Computed values

formula; case; method; remark; result
aqueous cleavage of the Hf-O bond of Hf(OH)3-OY(OH)2(H2O) (a cluster model of doped or mixed HfO2) by HF2⁻; 3 further explicit waters, etchant at 1 mol/L, a path on which the metal first binds the new group; LC-ωPBE-D3(BJ)/SMD//B3LYP-D4; "this method missed its lab check; includes the metal's uptake of water; the metal may hold too few waters; forms with a further bridge, which can be much lower, were left out"; "Gibbs energy change ΔG for forming the prereaction complex from the separated reactants at 25 °C -94.7 kJ/mol; ΔG of TS1 for Hf-F bond formation at 25 °C with respect to the separate reactants -64.9 kJ/mol; relative Gibbs energy of intermediate 1 (bond intact, new group other than H2O on the metal center, 25 °C, separated reactants = 0) -145.3 kJ/mol; ΔG of TS2 vs. separated reactants (H transfer, 25 °C) -109.3 kJ/mol; Gibbs free energy of the second intermediate (bond intact, new non-water ligand on the metal) relative to the separated reactants at 25 °C -112.7 kJ/mol; G(product complex) − G(separated reactants) at 25 °C -155.3 kJ/mol"
F-terminated β-Ga₂O₃(010) (11.6 F/nm²); reaction Ga(OCH3)3* → Ga vacancy + Ga(OCH3)3(g) at a top Ga atom (originally bonded to 3 F and 2 O), 1.37 nm² cell; ωB97M-V//r2SCAN+rVV10; "not checked against measurements; a state may be metastable; the surface is metastable, as it has a lower form"; E_des of the etch product 5.97 eV
La-doped HfO2/SiO2 on Si(001); model's 3 O atoms bonded to two Si and one La in the amorphous SiO2 on the channel's upper face in a stack; PBEsol on HSE06 geometries; "atoms' shifts narrowly missed their lab check; one small model of the interface"; "average initial-state O 1s XPS shift from the mean binding energy inside the amorphous SiO₂ on the top side of the channel 0.35 eV; min. initial-state O 1s CLS w.r.t. the average BE within a-SiO₂ on the upper channel face -0.04 eV; maximum initial-state O 1s core-level shift relative to the mean line inside the amorphous SiO₂ on the upper face of the channel 0.62 eV"
breaking of the Si–N bond by an aqueous HF₂⁻ ion in a Si(OSiH₃)(NH₂)₂-NHSiH₃ cluster representing silicon oxynitride; 3 further explicit waters, etchant at 1 mol/L, associative path; LC-ωPBE-D3(BJ)/SMD//B3LYP-D4; "this method missed its lab check; in ωB97M-V/SMD it lies below a neighboring minimum, so is no barrier from that side"; "ΔG of TS2 vs. separated reactants (H transfer, 25 °C) 44.4 kJ/mol; G(TS3, H transfer) − G(isolated reactants) at 25 °C 46.7 kJ/mol"
Σ35 (513)[11-2] symmetric tilt grain boundary in fcc Rh; -; RPBE; the same calculation in r2SCAN missed its lab check; grain boundary energy 1.213 J m-2
gas-phase dissociation Ru(dmbd)(CO)3⁺ → Ru(CO)3⁺ + dmbd; dmbd: 2,3-dimethylbutadiene; ωB97M-V//ωB97X-D3(BJ); not checked against measurements; energy of dissociation at 0 K 2.71 eV
α-cristobalite SiO₂(101) surface with 4.9 single silanol groups per nm²; band of the antisymmetric deformation of CH3 bonded to Si (4 modes per cell) at the reacting site after the step O-H* + SiMe3Cl → O-SiMe2Cl* + CH4, 1.6 nm² cell; GGA-PBEsol; "not checked against measurements; the product may have lower forms; rough, from few k-points"; in-plane infrared intensity I_x + I_y per cell 6.8 km/mol
Co(CO)₃ + SiH₂Cl₂ → CoH(SiHCl₂)(CO)₃ (gas phase, oxidative addition); -; collision-limit rate theory on ωB97M-V//ωB97X-D3(BJ); "this method missed its lab check on rates; no saddle was found, and the real rate may be far lower; may be far slower at low pressure; a second search found a slower path, over a saddle; the bond is only partly broken in the product"; "log10 rate constant (upper bound, cm3 molecule-1 s-1, 100 °C, high-P limit) -9.5; log10 rate constant (upper bound, cm3 molecule-1 s-1, 200 °C, high-P limit) -9.5; log10 rate constant (upper bound, cm3 molecule-1 s-1, 300 °C, high-P limit) -9.6; log10 rate constant (upper bound, cm3 molecule-1 s-1, 400 °C, high-P limit) -9.8"